crystal	case	method	remark	initial-state In 1s core-level shift (CLS) from the mean In binding energy in the defect-free film [eV]	In 1s BE shift (initial state only, same atom, defective minus pristine) [eV]
low-density non-crystalline InGaZnO4 (mass density 5.24 g/cm³)	In atom (with a share of the trapped electrons; neighbours O at 2.16, 2.19, 2.29 and 2.33 Å; nearest metal Ga at 2.70 Å; 4.15 Å from the defect) at interstitial H (charge -1; as a hydroxyl; nearest metals In at 2.4 Å, In at 2.5 Å, Zn at 2.6 Å, Zn at 2.8 Å and Ga at 3.1 Å)	r2SCAN	not checked against measurements; a learned potential made the glass; metals trap two of the electrons, and in HSE06 such forms are almost never as stable as charge +1; includes a lasting rearrangement of the glass; without the cell's charged background, about 0.2 eV higher per unit of positive charge; with the core hole its sign may differ	0.03	0.14